Simulation summary

According to r²SCAN+rVV10, a 6-atom W cluster on bare C54-TiSi2(001) (unreacted with the surface) (remark: this method missed its lab check; rests on an intact structure that is metastable against reacting with the surface; the thin slab distorts; the surface is metastable, as it has a lower form) has an energy of the heaped or upright form relative to the flat-lying form of -0.19 eV.
According to RPBE-D3(0) on r²SCAN+rVV10 geometries, one H atom on free-standing monolayer h-BN with a six-atom hole (one ring) whose 6 rim atoms each carry one H (remark: r2SCAN+rVV10 missed the one such barrier measured; a lower path may be missing; changing places with one of the sheet's atoms may be far easier; changing places with one of the sheet's atoms is probably far easier; partly strain, at r2SCAN+rVV10's lattice constant) has an activation barrier for migration from the landing site through the 2D layer of 0.67 eV, an energy at the translocation transition state referenced to the gas-phase atom of 0.13 eV, a relative energy at the transition state for passing through the sheet (reference ½ H₂) of 2.41 eV and an energy at the highest point of the path through the sheet, relative to an adatom on the pristine sheet of 0.18 eV.
According to transition-state theory on rev-vdW-DF2//r²SCAN+rVV10, the reaction O-SiMe2(OMe)* + O3 → O-SiMe(OMe)(OOOMe)* (oxidant's insertion; following O-H* + SiMe2(OMe)2 → O-SiMe2(OMe)* + MeOH; the grafted Si is bonded to one O of the surface) on α-cristobalite SiO2(101) with 4.9 single silanols per nm² (1.63 nm² cell) (remark: not checked against measurements; a lower path may exist; one determinant describes ozone poorly) has a base-10 logarithm of the per-site rate (s⁻¹, per free site) of barrier crossing from the gas at 1 Torr and 100 °C of -8.8, a base-10 logarithm of the per-site rate (s⁻¹, per free site) of barrier crossing from the gas at 1 Torr and 200 °C of -6.5, a base-10 logarithm of the per-site rate (s⁻¹, per free site) of barrier crossing from the gas at 1 Torr and 300 °C of -5.0, a base-10 logarithm of the per-site rate (s⁻¹, per free site) of barrier crossing from the gas at 1 Torr and 400 °C of -3.9, a log10 k (s⁻¹) for barrier crossing from the adsorbed state, 100 °C of -1.6 and a log10 k (s⁻¹) for barrier crossing from the adsorbed state, 200 °C of 1.3.
At the DD-RSH-CAM level, a Si dopant on a Se site (Si_Se) in MgZn₇Se₈ [F4̄3m, No. 216] (ordered alloy, 16e site, 4 Zn neighbours at a mean 2.47 Å) shows a FWHM at 300 K of the luminescence from hole capture by a centre of charge -1 of 0.36 eV.
At the PBEsol ΔSCF on HSE06 geometries level, an N atom (bonded to 3 Si at 1.72 to 1.75 Å; 0.0 Å from the defect's centre; 0.2 Å into the Si0.75Ge0.25 from the interface) at an N dangling bond (backed by two Si) (charge 0; spin moment 1 μB; 0.2 Å into the Si0.75Ge0.25 from the interface) in a stack of nitridated SiO₂ on Si₀.₇₅Ge₀.₂₅(110) strained to Si (remark: atoms' shifts narrowly missed their lab check; one small model of the interface; the defect has rebonded away from its first site) shows a contribution of initial-state effects to the nitrogen 1s XPS shift compared with the same atom without the defect of 0.62 eV and a final-state contribution to the N 1s core-level shift relative to the same atom without the defect of -0.54 eV.
At the r²SCAN+rVV10 level, a Ge dangling bond (backed by two Si and one Ge) near the interface of SiO2 on relaxed Si0.5Ge0.5(001) (1.4 Å into the Si0.5Ge0.5 from interface 1, total charge 0, reaction: Ge• + H2O → Ge-OH + H) (remark: one path at one site in one model; the released atom ends up bonded, not free; not checked against measurements) shows an energy change from the isolated neutral dangling bond and gaseous H₂O to the initial state of -0.24 eV and a final-state energy, E_FS, with the bare neutral dangling bond and H₂O in the gas phase as the energy zero of 0.49 eV.
According to DFT-r2SCAN, a regular Ge-Ge bond near the interface of GeO2 on Ge(001) (model 2) (0.0 Å into the Ge from interface 1) (remark: one site in one model; shallow levels aren't counted) has a most stable charge state over the full Ge bandgap of 0.00 e.
According to harmonic transition-state theory on rev-vdW-DF2, the reaction C2H5* → C2H4* + H* on Al/Cu-terminated η2-CuAl(001) (axes b < c < a) (remark: this method missed its lab check on barriers) has a log10 of the rate constant of the forward reaction in s⁻¹ at 200 °C of -0.4, a log10 of the rate constant of the forward reaction in s⁻¹ at 300 °C of 1.8, a log10 of the rate constant of the forward reaction in s⁻¹ at 400 °C of 3.3 and a log₁₀(k_−1/s⁻¹), reverse step, per site with θ = 1 for each reacting adsorbate, T = 300 °C of 2.8.
According to DFT-r2SCAN, an O atom (bonded to 2 Ga and 1 Zn; 2.26 Å from the defect) at interstitial H (charge +1; as a hydroxyl; nearest metals Ga at 2.4 Å, Ga at 2.6 Å, In at 2.6 Å, Zn at 2.8 Å and In at 3.3 Å) in amorphous In-Ga-Zn oxide (In:Ga:Zn = 1:4:1) (remark: such values missed their lab check; a learned potential made the glass; includes a lasting rearrangement of the glass) has an oxygen-17 quadrupolar coupling C_Q of 3.67 MHz and an EFG tensor asymmetry of 0.72.
At the DFT-r2SCAN level, an O atom (neighbours Zn at 1.98 Å (which has 4 O), Zn at 2.00 Å (4 O), Zn at 2.11 Å (2 O), In at 2.11 Å (5 O); H at 2.30 Å; 2.3 Å from the defect) at an O vacancy with one H 2.3 Å away (charge -1; as H on metal; the missing O was bonded to 1 In and 4 Zn; the metals nearest to the vacant site are Zn at 1.5 Å, Zn at 1.7 Å, Zn at 2.0 Å, Zn at 2.4 Å and In at 2.4 Å) in non-crystalline In-Zn oxide of metal composition In:Zn = 1:5 (remark: such values missed their lab check; a learned potential made the glass; it may ionize in a larger cell; metals trap two of the electrons, and in HSE06 such forms are almost never as stable as charge +1; the sign means little, as η is near 1) shows an oxygen-17 quadrupolar coupling C_Q of 2.16 MHz and an EFG tensor asymmetry of 0.98.
At the r²SCAN on HSE06 geometries level, the vacancy–W complex (Vac_O–W_Hf) in hafnium zirconate (HfZrO₄) [Pc, No. 7] (polar orthorhombic phase, Hf and Zr in alternate (001) planes, charge +3, spin 1/2, on the O site with 2 Hf and 2 Zr at a mean 2.19 Å, about C1 symmetry, nucleus: O with 1 W at 1.96 Å, 1 Hf at 2.07 Å and 1 Zr at 2.23 Å, 1.96 Å from the atom with the most spin) shows a quadrupolar coupling constant χ of oxygen-17 of -1.86 MHz and a spin-up minus spin-down electron count in the atom's Voronoi cell of 0.038 electrons.
At the DFT-r2SCAN level, a Ga atom (with a share of the trapped electrons; neighbours O at 1.78, 1.96 and 2.01 Å; nearest metal Ga at 2.38 Å; 3.2 Å from the defect) at interstitial H (charge -1; as a hydroxyl; nearest metals Ga at 2.4 Å, Ga at 2.5 Å, Ga at 2.9 Å, Ga at 3.0 Å and Ga at 3.2 Å) in non-crystalline Ga-Zn oxide of metal composition Ga:Zn = 5:1 (remark: a learned potential made the glass; metals trap two of the electrons; includes a lasting rearrangement of the glass) shows an increase in s-electron count within the atomic sphere relative to the same atom without the defect of 0.09.
According to HSE06 on r²SCAN geometries, an O atom (bonded to 3 Ga; 3.57 Å from the defect) at an O vacancy (charge +2; the missing O was bonded to 3 Ga; nearest metals Ga at 1.9 Å, Ga at 2.2 Å, Ga at 2.9 Å, Ga at 3.0 Å and Ga at 3.2 Å) in amorphous Ga₂O₃ (remark: such values missed their lab check; a learned potential made the glass; includes a lasting rearrangement of the glass) has an oxygen-17 quadrupolar coupling C_Q of -4.16 MHz.
According to r²SCAN+rVV10, initially bare Ir(100), after adsorbing 0.9 Cl per nm² (1.18 nm² cell) has a back bonds broken per computational cell of 0.
According to TASK, an O vacancy with 2 of its neighboring O swapped for 2 N, near the a-SiO₂/a-InGaZnO₄ interface (1.3 angstroms inside the InGaZnO₄ (amorphous) from interface 1) (remark: one site in one model; the glass itself may hold the carrier; the defect moves or rebonds away from this site; includes a wider rearrangement of the stack; an unsure charge correction; the same calculation in HSE06 missed its lab check) has a thermodynamic charge-state transition energy (+6/+5) measured from the valence band top of amorphous InGaZnO₄ of 0.15 eV, a thermodynamic charge-state transition energy (+6/+3) measured from the valence band top of amorphous InGaZnO₄ of 0.65 eV and a thermodynamic charge-state transition energy (+5/+2) measured from the valence band top of amorphous InGaZnO₄ of 0.86 eV.
At the HSE06-D3(BJ)//r²SCAN+rVV10 level, the etch step (*C)2(*CH)CH + HCl(g) → (*C)2CHCl + *CH2 (HCl breaking the C-C dimer bond) on diamond(100)-(2×1), with one H on each dimer atom (1.01 nm² cell) (remark: its k-points omit Γ, so the gap may be too wide; the saddle covers only a later part of the step) shows a calculated transition-state bandgap of the thin slab with surface states of 2.86 eV.